Calculated properties

| formula | symmetry | case | functional | remark | result |
|---|---|---|---|---|---|
| NbRhPtAg | I-4m2, no. 119 | - | GGA-PBEsol | - | phonon-limited resistivity at 300 K 9.9 μΩ cm |
| LiAlS2 (lithium aluminum disulfide) | P-4m2, no. 115 | - | GGA-PBEsol | - | volume 19.3 Å³/atom |
| Ca2AgGa | Fm-3m, no. 225 | - | rev-vdW-DF2 | - | formation energy -0.41 eV/atom |
| NiGaO3 | P6_3/mmc, no. 194 | - | HSEsol | - | net magnetic moment 0.20 μB/atom |
| Mn2RhB2 | Cmmm, no. 65 | +3% shear, axes [010] and [001] | PBEsol+SOC | - | density of states within about 0.2 eV of the Fermi level 0.679 states/eV per atom; largest spin moment on one atom 2.538 μB; largest orbital moment on one atom, in size 0.032 μB |
| B3As2Sb | I-4m2 | +2% biaxial strain in the (001) plane, other dimensions held | PET-OMAD-S (machine-learned potential) | - | energy relative to the unstrained cell 10.14 meV/atom; mean in-plane stress, positive in tension 5.204 GPa |
| PdCuZn2 | Fm-3m, no. 225 | - | HISS | - | density of states within about 0.2 eV of the Fermi level 0.241 states/eV per atom; mean Fermi velocity 14.29 10⁵ m/s |
| ordered GaP0.6Sb0.4 | R3m, no. 160 | +1.6% uniaxial strain parallel to [11-20] | SevenNet-0 (machine-learned potential) | - | lowest optical phonon at the zone centre (negative if imaginary) 26.30 cm⁻¹ |
| AgInZrTe3 | P2_1/m, no. 11 | - | r²SCAN | - | lattice constant a 8.957 Å; lattice constant b 4.188 Å; lattice constant c 10.13 Å; density 6.402 g/cm³; mean distance to the nearest neighbour 2.927 Å; β of the conventional cell 108.0 ° |
| Zr3Cu4Si2 | P-62m, no. 189 | in the Zr3Cu4Ge2 lattice | GGA-PBEsol | - | density of states within about 0.2 eV of the Fermi level 0.389 states/eV per atom |
| ordered Al0.25In0.75N | P-43m, no. 215 | - | r²SCAN | - | mean lattice thermal conductivity at 300 K 74.39 W/(m K); mean lattice thermal conductivity at 300 K with a single isotope of each element 75.40 W/(m K) |
| chalcopyrite BeSiN2 | I-42d | -1.5% biaxial strain in the (100) plane | PET-OMat-S (machine-learned potential) | - | energy relative to the unstrained cell 5.165 meV/atom; mean in-plane stress, positive in tension -6.596 GPa |
| AgGaGeO4 | I-4 | - | GGA-PBEsol | doubtful: two programs disagree under PBEsol | lattice thermal conductivity across the c axis at 300 K 1.935 W/(m K) |
| WMoTaC3 | P-6 | - | HISS | without LO-TO splitting | highest zone-center phonon frequency 693 cm-1 |
| LiC2HO2 | P-1 | +1.5% uniaxial strain along [100] | PET-MAD-S 1.6 (machine-learned potential) | - | energy relative to the unstrained cell 0.244 meV/atom; uniaxial stress, positive in tension 0.576 GPa |
| CoRh2Pt | I-4m2, no. 119 | - | GGA-PBEsol | - | density of states within about 0.2 eV of the Fermi level 1.376 states/eV per atom; mean Fermi velocity 3.139 10⁵ m/s; spin polarisation near the Fermi level -14.43 %; largest spin moment on one atom 1.797 μB |